Q: What does r²SCAN give for Mg$_2$Ag$_5$Ga$_4$ (space group P$\bar{1}$)?
A: The free-carrier plasma frequency is 5.28 eV, the v$_F$,rms is 8.86 ×10⁵ m/s, the electrical resistivity times electron MFP is 16.6 ×10⁻¹⁶ Ω m², the min. plasma freq. is 4.66 eV, the ħω_p (max) is 5.77 eV and the ρλ product along the best axis is 14.3 ×10⁻¹⁶ Ω m².

Task: estimate the r²SCAN result for Ba$_2$Au$_3$GaGe$_4$ (space group P$\bar{4}$m2).
Answer: zz component of the Ba electric-field-gradient tensor in its principal axis system 3.88 ×10²¹ V/m², EFG asymmetry (Ba) 1, magnitude of the Ba quadrupole coupling constant 22.2 MHz, max. NQR freq. (Ba) 12.8 MHz, zz component of the Ga electric-field-gradient tensor in its principal axis system -5.20 ×10²¹ V/m² and EFG asymmetry (Ga) 0.00

Task: estimate the r²SCAN result for CsRa$_2$BiO$_5$ (space group Immm).
Answer: formation enthalpy -1.97 eV per atom

Task: estimate the r2SCAN+U+rVV10 result for RbTlCuBr4 (space group P21).
Answer: E$_{hull}$ 37 meV/atom, theoretical density 5.09 g cm⁻³ and formation enthalpy with spin-orbit coupling -0.987 eV per atom